## Pd3Au2Bi2 (C2/m)
r2SCAN meta-GGA results
plasma frequency: 5.13 eV
rms Fermi velocity: 7.80 ×10⁵ m/s
resistivity times mean free path: 15.3 ×10⁻¹⁶ Ω m²
lowest plasma frequency: 3.99 eV
highest plasma frequency: 5.67 eV
resistivity times mean free path along best axis: 12.9 ×10⁻¹⁶ Ω m²

## Y4Ge3Si (Pmm2)
r2SCAN meta-GGA results
interband ε2 (0.5 eV): 8.9
interband ε2 (0.75 eV): 20
interband ε2 (1 eV): 23
interband ε2 (1.25 eV): 15
interband ε2 (1.5 eV): 13
interband ε2 (2 eV): 12

## Fr3VOF5 (I4mm)
r2SCAN+U results
formation energy: -2.95 eV per atom

## intermetallic HoPtIn (P-62m)
r2SCAN meta-GGA results
elastic constant (C11): 162 GPa
elastic constant (C12): 97.5 GPa
elastic constant (C13): 97.2 GPa
elastic constant (C33): 123 GPa
elastic constant (C44): 52.9 GPa

## K2CoBr2F2 (C2/m)
HSE06 hybrid DFT results
calculated least direct gap: 4.69 eV

## 1T-Li2MnO2
r2SCAN+U results
electron density of states mass: 0.50 m_e
effective density of conduction states at 300 K: 8.9e+18 per cm³
distance to the next conduction band of its spin: 0.91 eV
hole mass: 6.6 m_e
hole density of states mass: 7.9 m_e
effective density of valence states at 300 K: 5.6e+20 per cm³

## Li2CeBr6 (P-31c)
r2SCAN+rVV10 results
mean Bader charge (Li): 0.91 e
mean Bader charge (Ce): 2.05 e
mean Bader charge (Br): -0.64 e

## Co4AlS8 (cobalt aluminum sulfide) (F-43m)
r2SCAN meta-GGA results
magnetisation: 0.054 T
spin polarisation at Fermi level: -66 %

## intermetallic Na5GaPb2 (P21/m)
r2SCAN meta-GGA results
electrons per atom (filled shells, Pb 6p): 3.5
band centre from the valence band top (filled shells, Pb 6p): -1.34 eV

## CeTiGe (cerium titanium germanide) (I4/mmm)
r2SCAN meta-GGA results
volume: 22.9 Å³ per atom

## AcCoOsO6 (actinium cobalt osmium oxide) (P312)
HSE06 hybrid DFT results
sizes of the largest moments within atomic spheres (Os): 0.89 μB
sizes of the largest moments within atomic spheres (O): 0.12 μB

## Ba2SrY2Cu2PtO10 (C2/m)
r2SCAN meta-GGA results
electron effective mass: 18.00 electron masses

## SrFeF6 (strontium iron fluoride) (R-3m)
r2SCAN+U results
mean Bader charge (Sr): 1.78 e
mean Bader charge (Fe): 2.22 e
mean Bader charge (F): -0.67 e

## CaFeCoAs2 (calcium iron cobalt arsenide) (I-4m2)
r2SCAN meta-GGA results
field gradient Vzz (Co): -4.40 ×10²¹ V/m²
field gradient's asymmetry (Co): 0.68
quadrupole coupling size (Co): 44.7 MHz
highest NQR line (Co): 9.11 MHz
field gradient Vzz (As): 6.42 ×10²¹ V/m²
field gradient's asymmetry (As): 0.59

## intermetallic La6Ru2In (C2/m)
r2SCAN meta-GGA results
quadrupole coupling size (In): 70.6 MHz
highest NQR line (In): 11.5 MHz

## EuAg2InS4 (europium silver indium sulfide) (I-42m)
r2SCAN meta-GGA results
nearest neighbours (In–S): 2.48 Å
nearest neighbours (Ag–S): 2.54 Å
nearest neighbours (Eu–S): 2.98 Å